compound & symmetry & system & method & remark & result \\
\hline
carbon & Fd-3m & Zn substitutional, charge -1, spin 1/2, about C3v symmetry, nucleus: C with 4 C at 1.53 to 1.55 Å, 5.28 Å from the atom with the most spin, mean of 3 alike & DD-PBE0 on HSE06 geometries & - & isotropic ¹³C hyperfine coupling constant 7.00 MHz; dipolar part of the ¹³C hyperfine interaction, (A∥ − A_iso)/2 1.25 MHz; integrated spin magnetization in the atom's Voronoi volume 0.009 electrons \\
3C-silicon carbide & - & Mo dopant on a Si site, 3C polytype, charge 0, spin 1, about Td symmetry, nucleus: C with 4 Si at 1.88 to 1.89 Å, 4.78 Å from the atom with the most spin, mean of 12 alike & PBEsol on HSE06 geometries & - & isotropic ¹³C hyperfine coupling constant 2.93 MHz; dipolar part of the ¹³C hyperfine interaction, (A∥ − A_iso)/2 0.27 MHz; integrated spin magnetization in the atom's Voronoi volume 0.004 electrons \\
aluminum nitride & - & Zr–C defect pair (Zr_{Al}–C_{N}), charge -1, spin 1/2, about Cs symmetry, nucleus: C with 3 Al at 1.89 to 1.91 Å and 1 Zr at 2.14 Å, part of the defect, 2.14 Å from the atom with the most spin & DD-PBE0 on HSE06 geometries & rough, as it's sensitive to the k-mesh & isotropic ¹³C hyperfine coupling constant -7.90 MHz; dipolar part of the ¹³C hyperfine interaction, (A∥ − A_iso)/2 1.63 MHz \\